First-principles data

CaPd2As2 (P4/mmm)
functional: r2SCAN meta-GGA
average QTAIM atomic volume of Ca: 14.2 Å³
average QTAIM atomic volume of Pd: 19.5 Å³
average QTAIM atomic volume of As: 21.4 Å³

GdH2 (Fm-3m)
functional: r2SCAN meta-GGA
average QTAIM atomic volume of Gd: 18.4 Å³
average QTAIM atomic volume of H: 9.3 Å³

KHoS2 (R-3m)
functional: r²SCAN+rVV10
average QTAIM atomic volume of K: 20.5 Å³
average QTAIM atomic volume of Ho: 15.3 Å³
average QTAIM atomic volume of S: 32.3 Å³

Ba2CuGe (R3m)
functional: r²SCAN+rVV10
average QTAIM atomic volume of Ba: 49.1 Å³
average QTAIM atomic volume of Cu: 20.8 Å³
average QTAIM atomic volume of Ge: 30.9 Å³

La2PdRhO6 (C2/m)
functional: r2SCAN meta-GGA
average QTAIM atomic volume of La: 18.0 Å³
average QTAIM atomic volume of Pd: 15.7 Å³
average QTAIM atomic volume of Rh: 11.2 Å³
average QTAIM atomic volume of O: 11.8 Å³

Ag5AuF8 (I-4)
functional: r2SCAN meta-GGA
average QTAIM atomic volume of Ag: 17.7 Å³
average QTAIM atomic volume of Au: 15.5 Å³
average QTAIM atomic volume of F: 11.6 Å³

EuSb2O4Cl (P4/mmm)
functional: r2SCAN meta-GGA
average QTAIM atomic volume of Eu: 14.2 Å³
average QTAIM atomic volume of Sb: 17.8 Å³
average QTAIM atomic volume of O: 12.9 Å³
average QTAIM atomic volume of Cl: 26.6 Å³

Ta6RhPt (Pm-3)
functional: r2SCAN meta-GGA
average QTAIM atomic volume of Ta: 15.5 Å³
average QTAIM atomic volume of Rh: 20.7 Å³
average QTAIM atomic volume of Pt: 22.7 Å³

BiPoCl (P3m1)
functional: r²SCAN+rVV10
average QTAIM atomic volume of Bi: 27.4 Å³
average QTAIM atomic volume of Po: 41.7 Å³
average QTAIM atomic volume of Cl: 31.5 Å³

ScV6Ga6 (Immm)
functional: r2SCAN meta-GGA
average QTAIM atomic volume of Sc: 11.7 Å³
average QTAIM atomic volume of V: 12.5 Å³
average QTAIM atomic volume of Ga: 19.8 Å³

NbVZn4 (F-43m)
functional: r2SCAN meta-GGA
average QTAIM atomic volume of Nb: 17.0 Å³
average QTAIM atomic volume of V: 13.0 Å³
average QTAIM atomic volume of Zn: 13.9 Å³

La5RuZn2 (Pbam)
functional: r2SCAN meta-GGA
average QTAIM atomic volume of La: 27.5 Å³
average QTAIM atomic volume of Ru: 32.9 Å³
average QTAIM atomic volume of Zn: 31.9 Å³